[RPBE//r2SCAN+rVV10] α-cristobalite SiO2(101) with 4.9 single silanols per nm², reaction O-SiMe3* + NH3 → O-H* + SiMe3(NH2) (inhibitor's displacement; following O-H* + SiMe3(NMe2) → O-SiMe3* + HNMe2; the grafted Si is bonded to one O of the surface), 1.63 nm² cell (remark: not checked against measurements; a higher saddle may lie on the way): Ea from the adsorbed state = 1.88 eV, ETS relative to separated reactants = 1.55 eV, reverse activation barrier measured from the adsorbed final state = 1.13 eV, overall reaction barrier, maximum energy rise from any state to a subsequent state, including product desorption = 1.88 eV